Simulation summary

r2SCAN meta-GGA run on rock-salt boron nitride (remark: doubtful: it includes the strain energy of another functional's geometry) finished: relative energy E_rel (reference: P63/mmc structure) = 1930 meV per atom
MACE-MPA-0 (machine-learned potential) run on titanium phosphide (Fm-3m), relaxed from the rocksalt structure finished: relative energy E_rel (reference: P63/mmc structure) = -14.90 meV per atom
PET-MAD-S 1.6 (machine-learned potential) run on β-potassium carbonate finished: relative energy E_rel (reference: P63/mmc structure) = -12.73 meV per atom
r2SCAN meta-GGA run on NiAs-type chromium antimonide, input space group Pnma, No. 62 (remark: doubtful: it includes the strain energy of another functional's geometry) finished: relative energy E_rel (reference: P63/mmc structure) = -0.43 meV per atom
DFT (PBE) run on Sn (P43212) (remark: doubtful) finished: relative energy E_rel (reference: P63/mmc structure) = 54.47 meV per atom
PW91 run on iron(II) sulfide (P6_3mc) (remark: doubtful: it includes the strain energy of another functional's geometry) finished: relative energy E_rel (reference: P63/mmc structure) = 1.98 meV per atom
DFT-LDA run on ordered Mg0.5Zn0.5 (P-6m2) (remark: doubtful: it includes the strain energy of another functional's geometry) finished: relative energy E_rel (reference: P63/mmc structure) = 91.58 meV per atom
r2SCAN meta-GGA run on copper(II) sulfide (Fm-3m) (remark: doubtful: it includes the strain energy of another functional's geometry) finished: relative energy E_rel (reference: P63/mmc structure) = 119.9 meV per atom
r²SCAN+rVV10 run on rhombohedral graphite (carbon) (R-3m), R-3m configuration 2 prior to optimization (remark: doubtful: it includes the strain energy of another functional's geometry) finished: relative energy E_rel (reference: P63/mmc structure) = 0.29 meV per atom
WC run on SrO (P63/mmc), started as wurtzite (remark: doubtful: it includes the strain energy of another functional's geometry) finished: relative energy E_rel (reference: P63/mmc structure) = -4.67 meV per atom
rigid-ion Morse (force field) run on β-quartz germanium dioxide finished: relative energy E_rel (reference: P63/mmc structure) = -23.90 meV per atom
r2SCAN meta-GGA run on fluorite-type tin dioxide (remark: doubtful) finished: relative energy E_rel (reference: P63/mmc structure) = -276.4 meV per atom
rigid-ion Morse (force field) run on cubic barium zirconate (Pm-3m), P4mm before relaxation finished: relative energy E_rel (reference: P63/mmc structure) = -95.05 meV per atom
r2SCAN meta-GGA run on CuSn3 (C2/m) (remark: doubtful: it includes the strain energy of another functional's geometry) finished: relative energy E_rel (reference: P63/mmc structure) = -77.65 meV per atom
DFT-LDA run on niobium nitride (P6_3mc) (remark: doubtful: it includes the strain energy of another functional's geometry) finished: relative energy E_rel (reference: P63/mmc structure) = 448.0 meV per atom
EAM (force field) run on Al (Im-3m) finished: relative energy E_rel (reference: P63/mmc structure) = 89.33 meV per atom
DFT (PBEsol) run on CeNiSn (Pnma) finished: relative energy E_rel (reference: P63/mmc structure) = -63.27 meV per atom
DFT (PBE) run on ST12 germanium finished: relative energy E_rel (reference: P63/mmc structure) = 133.3 meV per atom
PET-OMAD-S (machine-learned potential) run on TiGe (F-43m) finished: relative energy E_rel (reference: P63/mmc structure) = 598.8 meV per atom
revTPSS run on cubic Laves phase MgZn2, R32 phase prior to relaxation (remark: doubtful: it includes the strain energy of another functional's geometry) finished: relative energy E_rel (reference: P63/mmc structure) = -0.08 meV per atom
PET-OMAD-S (machine-learned potential) run on zirconium nitride (P-6m2) finished: relative energy E_rel (reference: P63/mmc structure) = 364.7 meV per atom
TPSS run on barium hydride (Pnma) (remark: doubtful: it includes the strain energy of another functional's geometry) finished: relative energy E_rel (reference: P63/mmc structure) = -10.37 meV per atom
DFT (PBE) run on h-magnesium oxide (P6_3/mmc), wurtzite-type initial configuration (remark: doubtful: it includes the strain energy of another functional's geometry) finished: relative energy E_rel (reference: P63/mmc structure) = -0.09 meV per atom